Simulation summary

Zn0.4375Mg0.5625S0.6875Te0.3125/Hg0.125Zn0.875S0.25Se0.75 heterojunction on ZnSe(001); HSE06 + SOC; electron barrier from the first layer into the second -0.634 eV; hole barrier from the first layer into the second 0.240 eV; calculated first layer's gap 2.40 eV; calculated second layer's gap 2.01 eV
YPtSb(110) deposited on AlP(110); r2SCAN+rVV10 with HSE06 band edges; valence offset (film less substrate) 1.24 eV; conduction offset (film less substrate) -0.379 eV